First-principles data

With DFT-r2SCAN, we obtain for CdMoN2 (space group P63mc, #186) (-0.5% uniaxial strain along [0001]) a volume of 12.0 Å³/atom.

Calculations on Be4SeTe4Zn (space group Imm2, #44) with DFT-HSE06 yield a calculated band gap of 2.48 eV.

With DFT-PBEsol, we obtain for Mo2Ti2V (space group R-3m, #166) a density of states within about 0.2 eV of the Fermi level of 1.267 states/eV per atom, a shear modulus (Hill average) of 53.47 GPa, a Young's modulus (Hill average) of 146.2 GPa, an elastic constant C11 of 248.2 GPa, an elastic constant C12 of 155.7 GPa and an elastic constant C13 of 142.5 GPa.

With SevenNet-l3i5 (machine-learned potential), we obtain for Co2MnNi (space group I-4m2, #119) an elastic constant C44 of 160.6 GPa, a Poisson's ratio (Hill average) of 0.308, a longitudinal speed of sound in a polycrystal of 5.857 km/s, a transverse speed of sound in a polycrystal of 3.083 km/s and an elastic Debye temperature of 461.6 K.

Calculations on Fe3NiSi4 (space group R3, #146) with DFT (LDA) yield a volume of 10.5 Å³/atom.

Calculations on Al4Ni5W (space group P4/mmm, #123) (on the lattice of WIr5Al4) with HSEsol yield a density of states within about 0.2 eV of the Fermi level of 0.453 states/eV per atom.

With evGW@r²SCAN, we obtain for delta-potassium hexafluoroaluminate a calculated smallest direct gap of 11.86 eV.

With DFT-r2SCAN, we obtain for cubic barium titanate (space group Pm-3m, #221) a formation energy of -3.45 eV/atom. In the lab, BaTiO3 (P4mm) shows a formation enthalpy of -1659.8 kJ/mol (298 K).

Calculations on iridium monoboride (space group Cmcm, #63) (+3% biaxial strain in the (010) plane, other dimensions held) with MACE-MPA-0 (machine-learned potential) yield an energy relative to the unstrained cell of 40.00 meV/atom and a mean in-plane stress, positive in tension of 17.85 GPa.

With DFT (LDA), we obtain for MgS2Sr (space group Pmmn, #59) a hole mass (harmonic mean over directions) of 0.614 m_e.

Calculations on Co5Sc (space group P6/mmm, #191) with DFT-PBEsol yield a volume of 12.4 Å³/atom.

Calculations on Cu2HgS2Se2Sn (space group P1, #1) with DFT-PBEsol yield a formation energy of -0.28 eV/atom.